Compound & Space group & System & Functional & Remark & Result \\
\hline
hydroxylated monoclinic HfO2(-111), with 2.3 terminal OH, 2.3 bridging OH and 2.3 H2O per nm² & - & reaction O-H* + InMe3 → O-InMe2* + CH4 (first ligand exchange), 1.31 nm² cell & transition-state theory on r²SCAN+rVV10 & this method missed its lab check on barriers; other bonds change too & log10 of the rate constant of crossing the barrier in s⁻¹ (from the adsorbed state, 100 °C) 6.9; log10 of the rate constant of crossing the barrier in s⁻¹ (from the adsorbed state, 200 °C) 8.3; log10 of the rate constant of crossing the barrier in s⁻¹ (from the adsorbed state, 300 °C) 9.2; log10 of the rate constant of crossing the barrier in s⁻¹ (from the adsorbed state, 400 °C) 9.8 \\
reaction Mo(CH2CHCH2)Cp(CO)2* → Mo(CH2CCH2)Cp(CO)2* + H* on Mo(321) precovered with 10.8 NH per nm² & - & simulation cell of 1.67 nm² in the surface plane & r²SCAN+rVV10//rev-vdW-DF2 & the same calculation in rev-vdW-DF2 missed its lab check on clean surfaces' barriers & energy of the transition state relative to the gas-phase reactant 0.33 eV \\
Mg/Nb co-substituted Pca2₁ HfO$_{2}$ (Mg on 3.12% of cation sites, Nb on 6.25% of cation sites) & - & stress-free, Hf$_{29}$Nb$_{2}$MgO$_{64}$ SQS supercell, one configuration & HSE & not checked against measurements & Hill bulk modulus 207 GPa; Hill shear modulus 114 GPa \\
SiH$_{3}$CH$_{3}$* → SiH$_{2}$CH$_{3}$* + H* step on Si-terminated t-WSi$_{2}$(112) at a CH$_{3}$ precoverage of 4.8 nm⁻² & - & simulation cell of 1.24 nm² in the surface plane & harmonic transition-state theory on rev-vdW-DF2 & this method missed its lab check on clean surfaces' barriers; the surface itself rearranges; the layer rearranges into a higher form than its reference, and a lower one may exist; the barrier may be too low, as DFT didn't follow the whole path; DFT didn't follow the whole path & log10 of the forward rate constant in s⁻¹ (200 °C) 2.9; log10 of the forward rate constant in s⁻¹ (300 °C) 4.3; log10 of the forward rate constant in s⁻¹ (400 °C) 5.4; log10 of the backward rate constant in s⁻¹ (300 °C, per site at unit coverages) 3.3; log10 of the reaction probability per collision from the gas (300 °C, if the layer doesn't block it) -9.1 \\
bare Cu(111) slab & - & O atom (in C6H5CoO; bonded to C) of the adsorbed product of the step CoCp(CO)2 → Co(C5H5)(CO)* + CO*, adsorbed at an areal density of 1.14/nm² & r²SCAN ΔSCF on r²SCAN+rVV10 geometries & its lab check passed, but had no case like this; not fully relaxed in its magnetic state; the product may have lower forms & core-level O 1s binding energy (from the Fermi level, calibrated to one measured line) 531.56 eV \\
N on O's site with added H near the interface of amorphous Al2O3 on ZnO(11-20) & - & 2.3 Å into the ZnO from interface 1 & TASK & one site in one model; the passivant doesn't stay bonded at the defect; the same calculation in HSE06 missed its lab check & transition level above valence band of ZnO (+1/0) 0.19 eV \\
ZnO & - & Na–Cu defect pair (NaZn–CuZn), charge -1, Cs symmetry, atom: the defect's Na, with 4 O as neighbours & HSE06 at r²SCAN's lattice & - & single-atom (Einstein) wavenumber (stiffest axis, with all other atoms held) 283 cm-1 \\
wurtzite GaN & P63mc & interstitial Au, charge 0, spin 1/2, about C1 symmetry, nucleus: Ga with 2 N at 1.90 to 1.91 Å, 1 Au at 2.29 Å and 3 Ga at 2.50 to 2.72 Å, part of the defect and with the most spin & PBEsol on HSE06 geometries & - & quadrupole coupling eQVzz/h of ⁶⁹Ga -41.5 MHz; net spin on the atom (in its Voronoi cell) 0.333 electrons \\